At the r2SCAN level, CGe₂Pb₄Si (I-42m, No. 121) shows a heat of formation of 0.6 eV atom⁻¹.
According to PBEsol+D3(BJ), Bi₃Cd₂SbSi₂ (C2, No. 5) has a heat of formation of 0.3 eV atom⁻¹.
At the LDA level, RbKTl2Br2Cl2 (P2/m) shows a heat of formation of -1.5 eV atom⁻¹.
According to r2SCAN, ordered Mg₀.₅Cd₀.₅Se (I-42d, No. 122) has a heat of formation of -1.1 eV atom⁻¹.
At the r2SCAN+D3(BJ)-ATM level, Sb₂SiZn (I-42d, No. 122) shows a heat of formation of 0.0 eV atom⁻¹.
According to r2SCAN, K6B2As3P (P1) has a heat of formation of -0.5 eV atom⁻¹.
At the RPA@r2SCAN level, Al₂N₃Sc (Imm2, No. 44) shows a heat of formation of -1.5 eV atom⁻¹.
According to HSE06, BaInMgPt₂ (I-4m2, No. 119) has a heat of formation of -0.8 eV atom⁻¹.
At the r2SCAN+SOC level, Sr2PN (Cm) shows a heat of formation of -0.7 eV atom⁻¹.
At the PBEsol level, CaGePdZn (R3m, No. 160) shows a heat of formation of -0.5 eV atom⁻¹.
According to TM, CdS₂Sn (C2, No. 5) (remark: doubtful: it relaxed to a cell whose proportions differ from the given one's by over 8%) has a heat of formation of -0.5 eV atom⁻¹.
According to HSE06, MoSe₈TiW₂ (Pmm2, No. 25) (remark: doubtful: it includes the strain energy of another functional's geometry) has a heat of formation of -0.7 eV atom⁻¹.
At the optB88-vdW level, BaGa₂Pd₂Y (P-3m1, No. 164) shows a heat of formation of -0.8 eV atom⁻¹.
According to HSE06, CsKSe (F-43m, No. 216) has a heat of formation of -1.2 eV atom⁻¹.
At the r2SCAN+D3(BJ) level, AlO₄Ta (C2/m, No. 12) (remark: doubtful: it includes the strain energy of another functional's geometry) shows a heat of formation of -3.2 eV atom⁻¹.
At the vdW-DF-cx level, BBr₂CsMgO₃Zn (R3, No. 146) shows a heat of formation of -2.2 eV atom⁻¹.